Relaxed structures from a DFT study of the C vacancy at the C core of the basal 90° Shockley partial in SiC (P63mc)

They can include metastable forms and reference structures, such as a clean host or a free molecule. Learned potentials proposed many of the starting structures, and made any amorphous part.

The defect in the dipole's cell (C447Si448), relaxed in r2SCAN:
895
Lattice="19.5304 -20.1947 -1.4829 17.7455 20.1947 1.5496 0 0 12.3107" pbc="T T T"
C 7.034 -2.953 -0.082
Si 5.336 -2.248 -0.083
C 19.1 -17.971 -0.026
Si 20.896 -17.345 -0.021
C 20.981 -15.451 -0.001
C 15.687 -15.425 -0.012
Si 17.46 -14.803 -0.004
Si 22.772 -14.825 0.009
C 17.498 -12.909 0.015
C 22.813 -12.92 0.029
Si 15.735 -12.277 0.014
Si 21.04 -12.286 0.025
C 10.429 -10.409 0.019
C 15.736 -10.398 0.03
C 21.053 -10.391 0.041
Si 13.964 -9.779 0.028
Si 19.273 -9.761 0.039
C 8.652 -7.935 0.002
C 13.945 -7.901 0.043
Si 10.42 -7.333 0.023
C 10.412 -5.473 0.037
C 31.815 -5.319 0.029
Si 6.95 -4.826 -0.034
Si 28.182 -4.576 0.036
C 33.738 -2.813 -0.003
C 28.171 -2.602 0.001
Si 31.969 -2.151 -0.021
Si 26.387 -12.314 0.052
C 26.399 -10.397 0.055
Si 24.62 -9.747 0.051
C 19.253 -7.865 0.056
C 24.618 -7.831 0.064
C 29.974 -7.828 0.052
Si 15.7 -7.261 0.053
Si 21.025 -7.231 0.063
Si 26.401 -7.178 0.066
C 15.649 -5.379 0.074
C 20.972 -5.34 0.082
C 26.386 -5.256 0.08
Si 12.147 -4.811 0.073
Si 17.395 -4.729 0.081
Si 22.74 -4.693 0.091
C 12.09 -2.932 0.119
C 17.276 -2.837 0.102
C 22.623 -2.799 0.12
Si 15.475 -2.223 0.104
Si 20.795 -2.187 0.112
Si 26.227 -2.074 0.13
C 15.21 -0.342 0.119
C 20.574 -0.303 0.131
Si 13.334 0.251 0.139
Si 18.765 0.321 0.116
Si 10.336 -2.37 0.153
Si 24.046 0.371 0.191
C 25.841 -0.219 0.298
C 9.808 -0.559 0.515
C 8.266 -0.553 1.163
C 29.62 -0.195 1.303
C 2.91 -0.316 1.439
Si 4.721 0.299 1.413
Si 31.411 0.385 1.427
Si 18.242 -17.334 1.514
C 23.651 -15.467 1.547
C 18.326 -15.442 1.533
Si 14.83 -14.777 1.53
Si 20.107 -14.812 1.54
C 14.855 -12.894 1.549
Si 13.09 -12.27 1.549
Si 7.77 -7.339 1.537
C 7.784 -5.482 1.521
C 4.441 -2.873 1.463
C 31.001 -2.76 1.531
Si 7.882 -2.385 1.464
Si 2.713 -2.212 1.465
Si 34.671 -2.187 1.53
Si 29.21 -2.051 1.5
C 34.879 -0.293 1.494
Si 36.682 0.332 1.51
C 4.918 2.19 1.459
C 31.584 2.274 1.5
Si 6.752 2.784 1.476
Si 33.358 2.881 1.515
Si 28.164 3.023 1.525
C 6.808 4.686 1.513
C 28.176 4.871 1.54
Si 29.946 5.453 1.539
Si 10.429 10.434 1.545
Si 15.776 10.403 1.55
C 15.802 12.306 1.531
C 21.107 12.29 1.536
Si 17.587 12.931 1.529
Si 22.88 12.9 1.537
Si 12.243 12.971 1.529
C 17.649 14.824 1.51
C 22.922 14.778 1.515
Si 14.102 15.483 1.506
Si 19.44 15.454 1.507
C 19.559 17.352 1.48
Si 17.813 17.995 1.478
C 20.15 -12.913 1.56
C 25.486 -12.942 1.585
Si 18.382 -12.284 1.558
Si 23.71 -12.293 1.574
C 13.087 -10.403 1.563
C 18.389 -10.396 1.574
C 23.725 -10.388 1.586
Si 11.313 -9.798 1.558
Si 16.615 -9.767 1.572
Si 21.943 -9.754 1.584
Si 27.292 -9.748 1.597
C 11.302 -7.933 1.563
C 16.592 -7.878 1.589
C 21.93 -7.851 1.599
C 27.298 -7.819 1.602
Si 13.058 -7.297 1.582
Si 18.355 -7.244 1.596
Si 23.709 -7.209 1.606
Si 29.081 -7.172 1.59
C 13.024 -5.425 1.606
C 18.299 -5.357 1.615
C 23.668 -5.31 1.624
C 29.095 -5.237 1.577
Si 9.547 -4.905 1.59
Si 14.758 -4.755 1.616
Si 20.057 -4.714 1.624
Si 30.927 -4.662 1.565
Si 25.448 -4.645 1.629
C 9.557 -3.077 1.648
C 14.655 -2.863 1.646
C 19.936 -2.821 1.646
Si 18.125 -2.203 1.641
C 17.907 -0.318 1.65
C 10.494 2.091 1.65
C 15.924 2.195 1.631
C 21.247 2.231 1.639
C 26.428 2.392 1.636
Si 12.289 2.762 1.635
Si 17.691 2.832 1.627
Si 22.984 2.879 1.641
C 12.23 4.664 1.599
C 17.608 4.722 1.604
C 22.919 4.764 1.607
Si 8.619 5.284 1.567
Si 14.013 5.323 1.597
Si 19.374 5.364 1.602
Si 24.661 5.436 1.594
C 8.634 7.216 1.557
C 13.988 7.232 1.576
C 19.337 7.258 1.581
C 24.642 7.307 1.575
C 29.952 7.322 1.557
Si 12.201 7.856 1.567
Si 17.555 7.876 1.575
Si 22.869 7.901 1.577
Si 28.179 7.927 1.56
C 12.205 9.772 1.55
C 17.55 9.769 1.556
C 22.86 9.775 1.56
Si 21.092 10.402 1.556
Si 26.399 10.393 1.562
C 25.353 -2.745 1.666
Si 12.871 -2.264 1.665
Si 23.489 -2.155 1.664
C 12.551 -0.385 1.742
C 23.219 -0.277 1.715
Si 16.081 0.302 1.651
Si 21.418 0.339 1.673
Si 10.691 0.198 1.897
Si 26.622 0.546 1.88
Si 7.48 0.21 2.79
Si 28.831 0.549 2.806
C 5.609 -0.355 2.909
Si 6.938 -4.848 3.05
C 7.009 -2.978 3.01
Si 5.332 -2.25 2.993
C 32.237 -0.264 2.98
Si 2.063 0.322 2.983
Si 34.035 0.348 3.028
C 7.673 2.11 2.994
C 2.232 2.214 3
C 29.006 2.396 3.042
Si 4.044 2.831 3.002
Si 30.765 2.943 3.046
C 14.979 14.838 3.048
Si 22.076 15.426 3.048
Si 16.782 15.464 3.045
C 16.898 17.362 3.022
C 19.099 -17.97 3.053
Si 20.895 -17.344 3.058
C 20.979 -15.45 3.077
C 15.687 -15.425 3.065
Si 17.46 -14.802 3.074
Si 22.771 -14.824 3.087
C 17.498 -12.909 3.093
C 22.812 -12.92 3.107
Si 15.735 -12.277 3.091
Si 21.04 -12.286 3.103
Si 26.388 -12.314 3.13
C 10.43 -10.41 3.096
C 15.737 -10.399 3.107
C 21.053 -10.391 3.118
C 26.4 -10.397 3.133
Si 13.964 -9.78 3.105
Si 19.273 -9.761 3.117
Si 24.62 -9.747 3.129
C 8.65 -7.944 3.081
C 13.944 -7.903 3.119
C 19.254 -7.865 3.132
C 24.618 -7.83 3.142
C 29.974 -7.827 3.13
Si 10.423 -7.353 3.106
Si 15.7 -7.262 3.129
Si 21.025 -7.231 3.14
Si 26.401 -7.178 3.144
C 10.418 -5.506 3.124
C 15.651 -5.379 3.149
C 31.815 -5.319 3.107
Si 12.145 -4.821 3.148
Si 28.182 -4.576 3.114
C 33.738 -2.813 3.075
C 28.171 -2.602 3.079
Si 31.969 -2.151 3.057
C 34.203 2.238 3.053
Si 9.536 2.693 3.148
C 9.522 4.625 3.123
C 14.931 4.705 3.142
C 20.272 4.739 3.146
C 25.543 4.836 3.134
C 30.81 4.817 3.072
Si 5.924 5.339 3.05
Si 11.316 5.29 3.131
Si 16.705 5.35 3.139
Si 22.027 5.385 3.142
Si 27.298 5.47 3.089
C 11.308 7.214 3.11
C 16.669 7.249 3.118
C 21.995 7.272 3.119
C 27.294 7.331 3.097
Si 9.529 7.86 3.097
Si 14.882 7.867 3.112
Si 20.218 7.885 3.116
Si 25.519 7.919 3.11
C 9.536 9.785 3.085
C 14.882 9.768 3.093
C 20.209 9.77 3.097
C 25.513 9.781 3.102
Si 13.104 10.411 3.087
Si 18.439 10.403 3.092
Si 23.74 10.393 3.098
C 13.128 12.325 3.071
C 18.461 12.299 3.071
C 23.743 12.267 3.081
Si 14.922 12.941 3.067
Si 20.238 12.921 3.071
C 20.295 14.81 3.05
C 20.972 -5.34 3.159
C 26.386 -5.256 3.157
Si 17.398 -4.73 3.157
Si 22.741 -4.693 3.168
C 12.088 -2.938 3.192
C 17.284 -2.838 3.179
C 22.624 -2.799 3.197
Si 10.325 -2.403 3.216
Si 15.488 -2.223 3.183
Si 20.796 -2.187 3.187
Si 26.226 -2.074 3.208
C 15.252 -0.339 3.206
C 20.574 -0.303 3.204
Si 13.424 0.273 3.243
Si 18.766 0.321 3.187
C 13.238 2.165 3.183
C 18.6 2.214 3.17
C 23.864 2.262 3.186
Si 15.013 2.812 3.169
Si 20.352 2.852 3.171
Si 25.567 2.973 3.173
Si 24.045 0.371 3.268
C 25.84 -0.219 3.375
C 9.897 -0.572 3.535
C 8.313 -0.553 4.215
C 29.62 -0.195 4.381
C 4.442 -2.871 4.544
Si 7.896 -2.386 4.528
Si 2.717 -2.212 4.544
C 2.933 -0.316 4.511
Si 4.762 0.296 4.475
Si 31.41 0.385 4.504
C 4.933 2.187 4.53
Si 6.772 2.769 4.54
C 18.001 19.891 4.536
Si 18.241 -17.333 4.592
C 23.652 -15.469 4.621
C 18.325 -15.442 4.61
Si 14.831 -14.777 4.607
Si 20.107 -14.812 4.618
C 14.856 -12.895 4.627
C 20.15 -12.913 4.637
Si 13.091 -12.272 4.627
Si 18.382 -12.284 4.635
C 13.088 -10.406 4.641
Si 11.314 -9.804 4.638
Si 16.615 -9.768 4.649
C 11.305 -7.943 4.646
Si 7.769 -7.345 4.616
C 7.783 -5.49 4.602
Si 30.926 -4.662 4.642
C 31 -2.76 4.609
Si 34.672 -2.187 4.609
Si 29.21 -2.051 4.578
C 34.879 -0.293 4.574
Si 36.681 0.332 4.591
C 31.584 2.274 4.577
Si 33.357 2.881 4.593
Si 28.163 3.022 4.602
C 6.815 4.677 4.586
C 28.176 4.871 4.617
Si 8.624 5.279 4.647
Si 29.946 5.452 4.616
C 8.635 7.214 4.637
C 29.953 7.322 4.635
Si 12.202 7.858 4.647
Si 28.179 7.926 4.637
C 12.206 9.773 4.629
C 17.551 9.769 4.634
C 22.858 9.771 4.639
Si 10.43 10.435 4.622
Si 15.776 10.404 4.629
Si 21.09 10.399 4.634
Si 26.398 10.387 4.641
C 15.802 12.307 4.609
C 21.102 12.286 4.614
Si 17.587 12.93 4.607
Si 22.874 12.891 4.616
Si 12.244 12.972 4.607
C 17.648 14.823 4.588
C 22.912 14.767 4.595
Si 14.102 15.483 4.584
Si 19.439 15.453 4.586
C 19.558 17.35 4.56
Si 17.812 17.995 4.558
C 25.485 -12.944 4.661
Si 23.71 -12.293 4.651
C 18.389 -10.396 4.651
C 23.725 -10.388 4.664
Si 21.943 -9.754 4.661
Si 27.292 -9.748 4.674
C 16.593 -7.879 4.665
C 21.93 -7.851 4.677
C 27.298 -7.819 4.68
Si 13.059 -7.302 4.659
Si 18.356 -7.245 4.673
Si 23.709 -7.209 4.683
Si 29.081 -7.172 4.668
C 13.029 -5.431 4.68
C 18.302 -5.359 4.692
C 23.668 -5.31 4.702
C 29.095 -5.237 4.655
Si 9.548 -4.922 4.665
Si 14.762 -4.758 4.691
Si 20.06 -4.715 4.701
Si 25.448 -4.645 4.707
C 9.561 -3.096 4.717
C 14.665 -2.866 4.719
C 19.942 -2.822 4.722
C 25.353 -2.745 4.743
Si 12.883 -2.267 4.733
Si 18.137 -2.204 4.716
Si 23.488 -2.156 4.741
C 17.928 -0.319 4.728
Si 16.119 0.305 4.731
C 10.511 2.079 4.728
C 15.937 2.198 4.712
C 21.245 2.23 4.716
C 26.427 2.392 4.714
Si 12.304 2.763 4.716
Si 17.698 2.835 4.707
Si 22.983 2.879 4.718
C 12.234 4.666 4.677
C 17.612 4.725 4.683
C 22.918 4.764 4.685
Si 14.018 5.326 4.676
Si 19.376 5.365 4.681
Si 24.661 5.435 4.671
C 13.99 7.234 4.654
C 19.338 7.259 4.659
C 24.642 7.306 4.653
Si 17.557 7.878 4.654
Si 22.868 7.899 4.655
C 12.593 -0.384 4.812
C 23.217 -0.277 4.792
Si 21.415 0.339 4.75
Si 10.723 0.183 4.96
Si 26.621 0.546 4.957
Si 7.513 0.211 5.876
Si 28.831 0.549 5.884
C 5.637 -0.355 5.986
C 19.1 -17.97 6.129
Si 20.897 -17.344 6.133
C 15.686 -15.425 6.143
Si 6.946 -4.838 6.128
C 7.027 -2.962 6.087
Si 5.344 -2.246 6.07
Si 31.969 -2.151 6.135
C 32.236 -0.264 6.058
Si 2.079 0.322 6.058
Si 34.034 0.348 6.105
C 7.683 2.105 6.068
C 2.237 2.214 6.075
C 34.202 2.238 6.13
C 29.005 2.396 6.12
Si 4.051 2.828 6.074
Si 30.764 2.944 6.123
Si 5.925 5.335 6.123
C 13.128 12.325 6.149
Si 14.922 12.941 6.145
Si 20.237 12.92 6.149
C 14.979 14.838 6.126
C 20.294 14.81 6.129
Si 22.076 15.427 6.127
Si 16.782 15.464 6.124
C 16.899 17.362 6.102
C 20.98 -15.45 6.154
Si 17.46 -14.802 6.151
Si 22.772 -14.825 6.162
C 17.498 -12.909 6.171
C 22.813 -12.92 6.184
Si 15.736 -12.278 6.169
Si 21.04 -12.286 6.18
Si 26.387 -12.314 6.205
C 10.429 -10.411 6.176
C 15.737 -10.399 6.185
C 21.053 -10.391 6.196
C 26.399 -10.397 6.21
Si 13.965 -9.782 6.183
Si 19.273 -9.761 6.194
Si 24.62 -9.747 6.207
C 8.651 -7.943 6.162
C 13.947 -7.905 6.196
C 19.253 -7.865 6.21
C 24.617 -7.83 6.22
C 29.974 -7.828 6.208
Si 10.425 -7.355 6.186
Si 15.703 -7.265 6.205
Si 21.025 -7.231 6.218
Si 26.401 -7.178 6.222
C 10.422 -5.506 6.204
C 15.657 -5.384 6.224
C 20.972 -5.34 6.237
C 26.386 -5.256 6.235
C 31.815 -5.319 6.184
Si 12.153 -4.827 6.22
Si 17.403 -4.732 6.233
Si 22.741 -4.693 6.247
Si 28.181 -4.576 6.192
C 33.737 -2.813 6.153
C 28.171 -2.602 6.157
Si 9.546 2.662 6.229
Si 15.02 2.813 6.249
C 9.528 4.608 6.205
C 14.933 4.704 6.22
C 20.272 4.738 6.225
C 25.543 4.836 6.212
C 30.81 4.817 6.15
Si 11.317 5.283 6.21
Si 16.707 5.35 6.218
Si 22.028 5.384 6.22
Si 27.298 5.47 6.167
C 11.308 7.21 6.188
C 16.669 7.249 6.196
C 21.995 7.271 6.198
C 27.294 7.331 6.175
Si 9.53 7.862 6.174
Si 14.882 7.866 6.191
Si 20.218 7.885 6.195
Si 25.519 7.918 6.188
C 9.537 9.785 6.162
C 14.882 9.767 6.171
C 20.209 9.769 6.177
C 25.513 9.779 6.182
Si 13.105 10.411 6.165
Si 18.439 10.403 6.171
Si 23.739 10.391 6.176
C 18.46 12.299 6.15
C 23.742 12.264 6.159
C 12.102 -2.946 6.258
C 17.296 -2.841 6.253
C 22.624 -2.799 6.276
Si 10.336 -2.422 6.263
Si 15.508 -2.226 6.253
Si 20.797 -2.188 6.267
Si 26.226 -2.074 6.285
C 15.287 -0.341 6.274
C 20.576 -0.304 6.286
Si 13.476 0.27 6.303
Si 18.769 0.32 6.272
Si 24.044 0.371 6.346
C 13.25 2.159 6.262
C 18.601 2.213 6.252
C 23.863 2.262 6.264
Si 20.353 2.851 6.251
Si 25.567 2.973 6.25
C 25.839 -0.219 6.453
C 9.933 -0.592 6.572
C 8.367 -0.537 7.316
C 29.62 -0.195 7.459
C 4.454 -2.864 7.623
Si 7.917 -2.363 7.607
Si 2.724 -2.21 7.621
C 2.946 -0.315 7.589
C 34.88 -0.292 7.649
Si 4.783 0.297 7.555
Si 31.41 0.385 7.582
C 4.936 2.188 7.604
Si 6.771 2.771 7.612
C 19.561 17.351 7.639
Si 17.815 17.995 7.636
C 18.01 19.891 7.612
Si 18.242 -17.333 7.669
C 23.653 -15.469 7.698
C 18.326 -15.442 7.688
Si 14.831 -14.777 7.685
Si 20.108 -14.812 7.695
C 14.856 -12.895 7.705
C 20.15 -12.913 7.715
C 25.486 -12.944 7.737
Si 13.091 -12.271 7.705
Si 18.382 -12.284 7.713
Si 23.711 -12.294 7.728
C 13.089 -10.405 7.719
C 18.39 -10.396 7.729
C 23.725 -10.389 7.741
Si 11.315 -9.802 7.717
Si 16.615 -9.768 7.728
Si 21.943 -9.755 7.739
C 11.306 -7.94 7.726
C 16.592 -7.879 7.744
Si 7.772 -7.333 7.695
Si 13.062 -7.303 7.737
Si 29.081 -7.173 7.746
C 7.791 -5.472 7.683
C 29.095 -5.237 7.733
Si 9.559 -4.909 7.745
Si 30.926 -4.662 7.72
C 31 -2.76 7.687
Si 34.671 -2.187 7.685
Si 29.209 -2.051 7.656
Si 36.683 0.333 7.665
C 31.583 2.274 7.655
Si 33.357 2.881 7.671
Si 28.163 3.023 7.68
C 6.815 4.679 7.659
C 28.176 4.871 7.695
Si 8.622 5.284 7.717
Si 24.661 5.435 7.75
Si 29.946 5.452 7.694
C 8.633 7.217 7.71
C 13.987 7.227 7.731
C 19.337 7.258 7.738
C 24.642 7.306 7.732
C 29.953 7.322 7.713
Si 12.201 7.855 7.724
Si 17.556 7.876 7.733
Si 22.868 7.899 7.734
Si 28.179 7.925 7.716
C 12.206 9.771 7.706
C 17.551 9.769 7.713
C 22.858 9.772 7.719
Si 10.43 10.434 7.7
Si 15.776 10.402 7.707
Si 21.091 10.401 7.712
Si 26.398 10.387 7.72
C 15.802 12.306 7.688
C 21.105 12.289 7.692
Si 17.588 12.93 7.686
Si 22.877 12.896 7.693
Si 12.244 12.971 7.685
C 17.649 14.824 7.667
C 22.918 14.774 7.674
Si 14.102 15.483 7.662
Si 19.441 15.454 7.664
Si 27.292 -9.749 7.752
C 21.93 -7.851 7.755
C 27.298 -7.82 7.757
Si 18.356 -7.246 7.752
Si 23.709 -7.209 7.761
C 13.036 -5.433 7.754
C 18.301 -5.359 7.772
C 23.668 -5.31 7.78
Si 14.772 -4.766 7.766
Si 20.059 -4.715 7.78
Si 25.448 -4.645 7.785
C 9.579 -3.078 7.783
C 14.694 -2.879 7.787
C 19.94 -2.822 7.803
C 25.353 -2.745 7.821
Si 12.93 -2.288 7.79
Si 18.133 -2.205 7.799
Si 23.488 -2.156 7.82
C 12.685 -0.412 7.842
C 17.922 -0.321 7.814
Si 16.107 0.3 7.822
Si 21.416 0.339 7.83
C 10.514 2.008 7.831
C 15.932 2.193 7.795
C 21.246 2.23 7.795
C 26.427 2.392 7.792
Si 12.301 2.734 7.799
Si 17.696 2.832 7.788
Si 22.984 2.879 7.797
C 12.228 4.647 7.755
C 17.61 4.722 7.762
C 22.918 4.764 7.763
Si 14.013 5.316 7.753
Si 19.375 5.364 7.76
C 23.217 -0.278 7.871
Si 10.857 0.026 8.003
Si 26.621 0.546 8.035
Si 7.561 0.236 9.009
Si 28.831 0.549 8.961
C 5.659 -0.347 9.075
C 32.237 -0.264 9.135
Si 2.073 0.323 9.128
C 7.674 2.13 9.144
C 2.237 2.215 9.15
Si 4.05 2.829 9.149
C 19.1 -17.97 9.206
Si 20.897 -17.345 9.21
C 20.981 -15.451 9.231
C 15.687 -15.425 9.221
Si 17.461 -14.803 9.229
Si 22.773 -14.825 9.24
C 17.498 -12.909 9.248
Si 15.736 -12.277 9.247
C 8.654 -7.936 9.238
Si 6.959 -4.807 9.211
C 7.053 -2.919 9.176
C 33.737 -2.813 9.23
C 28.171 -2.602 9.234
Si 5.355 -2.235 9.151
Si 31.969 -2.151 9.212
Si 34.035 0.348 9.182
C 34.203 2.238 9.208
C 29.006 2.396 9.197
Si 30.765 2.944 9.201
C 30.81 4.817 9.228
Si 5.926 5.335 9.199
Si 27.298 5.47 9.245
C 9.537 9.784 9.239
C 14.88 9.764 9.249
Si 13.104 10.41 9.243
Si 18.439 10.403 9.249
C 13.128 12.324 9.226
C 18.463 12.3 9.228
C 23.746 12.271 9.237
Si 14.922 12.941 9.223
Si 20.24 12.923 9.227
C 14.979 14.838 9.204
C 20.299 14.813 9.207
Si 22.082 15.434 9.206
Si 16.782 15.464 9.201
C 16.898 17.362 9.178
C 22.813 -12.92 9.262
Si 21.041 -12.286 9.258
Si 26.387 -12.315 9.283
C 10.429 -10.409 9.253
C 15.737 -10.398 9.263
C 21.053 -10.391 9.274
C 26.399 -10.397 9.287
Si 13.964 -9.78 9.262
Si 19.273 -9.761 9.272
Si 24.62 -9.748 9.284
C 13.945 -7.902 9.277
C 19.253 -7.865 9.289
C 24.617 -7.831 9.297
C 29.974 -7.828 9.286
Si 10.426 -7.344 9.265
Si 15.702 -7.264 9.286
Si 21.025 -7.231 9.296
Si 26.401 -7.178 9.299
C 10.428 -5.492 9.279
C 15.654 -5.383 9.307
C 20.972 -5.34 9.316
C 26.386 -5.256 9.313
C 31.815 -5.32 9.262
Si 12.159 -4.825 9.292
Si 17.4 -4.732 9.315
Si 22.74 -4.693 9.325
Si 28.181 -4.576 9.269
C 12.136 -2.953 9.314
C 17.287 -2.841 9.337
Si 10.426 -2.312 9.25
Si 15.492 -2.23 9.343
Si 20.795 -2.187 9.346
C 13.232 2.138 9.346
C 18.601 2.212 9.33
C 23.864 2.262 9.342
Si 9.521 2.689 9.281
Si 15.006 2.8 9.331
Si 20.353 2.851 9.329
Si 25.567 2.973 9.328
C 9.521 4.621 9.266
C 14.924 4.694 9.299
C 20.272 4.738 9.303
C 25.543 4.836 9.29
Si 11.311 5.28 9.282
Si 16.7 5.345 9.296
Si 22.027 5.385 9.299
C 11.308 7.208 9.264
C 16.666 7.245 9.274
C 21.995 7.272 9.277
C 27.294 7.331 9.253
Si 9.529 7.859 9.25
Si 14.878 7.861 9.269
Si 20.218 7.886 9.274
Si 25.519 7.919 9.267
C 20.21 9.771 9.255
C 25.513 9.781 9.261
Si 23.741 10.396 9.254
C 22.623 -2.799 9.354
Si 26.226 -2.074 9.363
C 15.254 -0.348 9.371
C 20.575 -0.304 9.365
Si 13.412 0.243 9.412
Si 18.767 0.32 9.353
Si 24.045 0.371 9.424
C 25.84 -0.219 9.531
C 29.62 -0.195 10.536
C 8.284 -0.41 10.575
Si 4.751 0.299 10.626
Si 18.242 -17.334 10.747
C 4.448 -2.864 10.694
Si 7.934 -2.284 10.705
Si 2.719 -2.21 10.695
Si 29.21 -2.051 10.733
C 2.927 -0.315 10.658
C 34.88 -0.293 10.726
Si 36.682 0.333 10.741
Si 31.41 0.385 10.66
C 4.928 2.188 10.683
C 31.584 2.275 10.733
Si 6.763 2.777 10.697
Si 33.358 2.881 10.748
C 6.812 4.682 10.739
C 17.65 14.824 10.743
Si 14.101 15.483 10.739
Si 19.441 15.455 10.74
C 19.56 17.352 10.713
Si 17.815 17.996 10.711
C 18.007 19.892 10.685
C 23.652 -15.468 10.777
C 18.326 -15.442 10.765
Si 14.831 -14.777 10.763
Si 20.108 -14.813 10.773
C 14.855 -12.894 10.783
C 20.15 -12.914 10.793
C 25.486 -12.943 10.816
Si 13.09 -12.27 10.782
Si 18.382 -12.284 10.791
Si 23.711 -12.293 10.806
C 13.087 -10.404 10.797
C 18.389 -10.396 10.807
C 23.725 -10.389 10.819
Si 11.314 -9.799 10.795
Si 16.615 -9.767 10.806
Si 21.943 -9.755 10.817
Si 27.292 -9.749 10.829
C 11.305 -7.936 10.803
C 16.592 -7.879 10.823
C 21.93 -7.851 10.832
C 27.298 -7.82 10.835
Si 7.784 -7.318 10.77
Si 13.059 -7.296 10.817
Si 18.355 -7.245 10.83
Si 23.709 -7.209 10.839
Si 29.081 -7.173 10.823
C 7.812 -5.448 10.753
C 13.025 -5.424 10.839
C 29.095 -5.237 10.81
Si 9.575 -4.84 10.799
Si 14.759 -4.758 10.848
Si 30.926 -4.662 10.798
C 9.629 -2.951 10.82
C 31 -2.76 10.764
Si 34.671 -2.187 10.763
Si 28.164 3.023 10.758
C 12.209 4.631 10.83
C 17.608 4.721 10.839
C 22.919 4.764 10.841
C 28.176 4.871 10.773
Si 8.62 5.282 10.793
Si 14.001 5.305 10.831
Si 19.373 5.364 10.837
Si 24.661 5.436 10.827
Si 29.946 5.453 10.772
C 8.634 7.214 10.788
C 13.982 7.221 10.809
C 19.336 7.258 10.815
C 24.642 7.307 10.809
C 29.952 7.322 10.79
Si 12.199 7.854 10.801
Si 17.554 7.875 10.81
Si 22.869 7.902 10.812
Si 28.179 7.927 10.794
C 12.205 9.77 10.784
C 17.55 9.768 10.79
C 22.86 9.776 10.797
Si 10.43 10.434 10.778
Si 15.776 10.402 10.784
Si 21.093 10.404 10.79
Si 26.4 10.392 10.798
C 15.802 12.306 10.765
C 21.11 12.294 10.77
Si 17.588 12.931 10.763
Si 22.884 12.906 10.771
Si 12.243 12.971 10.762
C 22.93 14.788 10.751
C 18.3 -5.358 10.851
C 23.668 -5.31 10.858
Si 20.057 -4.715 10.858
Si 25.448 -4.645 10.862
C 14.655 -2.871 10.875
C 19.937 -2.822 10.881
C 25.353 -2.745 10.899
Si 12.865 -2.271 10.885
Si 18.128 -2.204 10.879
Si 23.488 -2.156 10.898
C 12.471 -0.43 10.926
C 17.914 -0.32 10.892
C 23.218 -0.277 10.949
Si 16.094 0.298 10.9
Si 21.417 0.339 10.908
C 10.408 2.032 10.851
C 15.929 2.192 10.872
C 21.246 2.23 10.873
C 26.428 2.392 10.869
Si 12.254 2.705 10.863
Si 17.693 2.831 10.865
Si 22.984 2.879 10.874
Si 10.183 0.124 11.06
Si 26.622 0.546 11.113
Si 28.831 0.549 12.039
Si 7.365 0.234 12.09
C 5.553 -0.351 12.169
C 32.237 -0.264 12.213
Si 2.068 0.322 12.208
C 2.235 2.213 12.229
Si 4.047 2.83 12.231
Si 34.035 0.348 12.26
C 7.634 2.121 12.251
C 34.203 2.238 12.285
C 29.006 2.396 12.275
Si 30.765 2.944 12.279
C 30.81 4.817 12.306
Si 5.924 5.337 12.28
Si 27.298 5.47 12.322
C 11.306 7.208 12.341
C 27.294 7.332 12.331
Si 9.529 7.86 12.328
Si 14.879 7.862 12.344
Si 20.218 7.886 12.35
Si 25.52 7.92 12.344
C 9.536 9.784 12.317
C 14.88 9.765 12.325
C 20.209 9.771 12.331
C 25.514 9.783 12.337
Si 13.104 10.41 12.319
Si 18.439 10.403 12.325
Si 23.744 10.401 12.331
C 13.128 12.324 12.304
C 18.463 12.3 12.305
C 23.754 12.281 12.314
Si 14.922 12.941 12.3
Si 20.24 12.924 12.304
C 14.979 14.838 12.281
C 20.298 14.813 12.283
Si 22.08 15.434 12.281
Si 16.782 15.464 12.278
C 16.898 17.362 12.254
C 13.21 2.147 12.41
C 18.601 2.213 12.406
C 23.865 2.262 12.419
Si 9.5 2.68 12.382
Si 14.995 2.799 12.399
Si 20.352 2.851 12.406
Si 25.567 2.973 12.406
C 9.514 4.615 12.352
C 14.921 4.694 12.374
C 20.272 4.738 12.379
C 25.543 4.836 12.367
Si 11.31 5.28 12.361
Si 16.699 5.344 12.371
Si 22.027 5.385 12.375
C 16.665 7.245 12.351
C 21.995 7.272 12.353
C 18.004 19.891 13.763
